Task: estimate the DD-RSH-CAM with spin-orbit coupling result for ZnIn2SnP4 [I-4, #82].
Answer: calculated difference between the lowest direct and fundamental band gaps (E_dir − Eg) in DD-RSH-CAM 0.00 eV

Task: estimate the DD-RSH-CAM with spin-orbit coupling result for ZnAlAsSe [Pmm2, #25].
Answer: calculated difference between the lowest direct and fundamental band gaps (E_dir − Eg) in DD-RSH-CAM 0.00 eV